Formula & Space group & System & Functional & Result \\
\hline
Ag$_{2}$Cr$_{2}$SnS$_{6}$ & C2/m & - & PBEsol & largest on-site spin moment 2.795 Bohr magnetons; directionally averaged hole effective mass (harmonic mean) 2.444 m0 \\
Fe3Pt2Ni5 & P4/mmm & - & PBEsol & a-axis length 2.579 Å; lattice constant c 17.66 Å; D$_{calc}$ 12.03 g/cm3; average nearest-neighbor distance ⟨d$_{NN}$⟩ 2.496 Å; closest atom–atom distance 2.471 Å \\
MgHfZr$_{6}$ & P4/mmm & neutral antisite Mg on the Zr sublattice (next to 4 Hf and 8 Zr), 32-atom supercell, referenced to the pure elements & r2SCAN+D3(BJ)+SOC & ΔE$_{f}$ 0.24 eV \\
AgAuB₂O₄ & C2 & - & HSE06+D3 & D$_{calc}$ 6.303 g/cm3; average nearest-neighbor distance ⟨d$_{NN}$⟩ 1.627 Å; a-axis length 6.020 Å; cell parameter along the b axis 8.962 Å; lattice constant c 4.048 Å; β (conventional cell) 109.6 deg \\